Calculated properties

| formula | symmetry | case | theory | remark | result |
|---|---|---|---|---|---|
| triclinic CuAgCdSiSe2Te2 | P1 | - | HLE16 | doubtful | direction-averaged optical dielectric constant 6.717; long-wavelength index of refraction (isotropic average) 2.592 |
| BaSrNCl | R3m | - | r²SCAN | without LO-TO splitting | highest-frequency Γ mode without LO–TO splitting 385 cm⁻¹ |
| gamma-TiCu | - | ε_biax = +1.2% in the (100) plane | HSE | - | D(E) averaged from about 0.2 eV below to about 0.2 eV above EF 0.455 states/eV per atom; mean magnitude of the group velocity on the Fermi surface 4.710 10⁵ m/s; energy relative to the unstrained structure 2.420 meV atom⁻¹; ⟨σ∥⟩ (tension positive) 2.216 GPa |
| orthorhombic In4PAsSb2 | Pmm2 | under 1.5 GPa | GGA-PBEsol | without LO-TO splitting | highest-frequency Γ mode without LO–TO splitting 292 cm⁻¹ |
| orthorhombic zinc mercury telluride (ZnHg3Te4) | Amm2 | - | HSE | - | atomic volume 33.5 A^3/atom |
| tetragonal intermetallic LaCoAl5 | P4/mmm | under 4.5 GPa | r²SCAN | - | cell parameter a 4.213 Å; c 6.947 Å; density 4.481 g/cm3; avg. NN distance rNN 2.608 Å; shortest Co–neighbor distance in the first coordination shell 2.460 Å; maximum first-shell Co–neighbour separation r_max 2.460 Å |
| SrGa2Se2Te2 | Cccm | - | vdW-DF3-opt1 | - | atomic volume 29.3 A^3/atom |
| BaSrZn4O6 | C2/m | - | GGA-PBEsol | - | CBM effective mass 0.28 m_e |
| BaAu2Ge2 | I4/mmm | - | mBEEF | - | atomic volume 22.6 A^3/atom |
| cubic double perovskite strontium aluminum niobate | - | ε_biax = +0.5% in the (110) plane | r²SCAN | without LO-TO splitting | highest-frequency Γ mode without LO–TO splitting 841 cm⁻¹ |
| monoclinic intermetallic ScHfZr3 | Cm | ε_biax = +2.4% in the (001) plane | r²SCAN | - | maximum first-shell Hf–neighbour separation r_max 3.270 Å; out-of-plane strain ε⊥ for the (001) orientation -2.425 % |
| SrRu2Si2 | I4/mmm | - | PET-OMAD-S (machine-learned potential) | - | bulk elastic modulus 94 GPa |